Calculated properties

- near-interface C_Si centre for SiO$_2$ on the polar faces of 4H-SiC, interface model 3, in 4H-SiC, 1.6 Å from C-face SiO$_2$/4H-SiC(000$\bar{1}$) interface 2, site coordinated by 4 C: HSE06 (remark: one site in one model; a metastable level; includes a wider rearrangement of the stack; this method missed its lab check) transition level above valence band of 4H-SiC (-1/-2) 2.91 eV, transition level below conduction band of 4H-SiC (-1/-2) 0.23 eV, transition level above valence band of amorphous SiO2 (-1/-2) 5.56 eV, transition level below conduction band of amorphous SiO2 (-1/-2) 1.91 eV
- vacancy on the Si site near the Al$_2$O$_3$-on-4H-SiC(0001) interface, in 4H-SiC, 4.0 Å from C-face Al$_2$O$_3$/4H-SiC(000$\bar{1}$) interface 2, site coordinated by 4 C: r2SCAN (remark: one site in one model; a metastable level in HSE06; the defect moves or rebonds away from this site; includes a wider rearrangement of the stack; involves a charge that breaks a bond of the interface's own; a broken-symmetry spin state; the same calculation in HSE06 missed its lab check) transition level above valence band of 4H-SiC (0/-1) 1.55 eV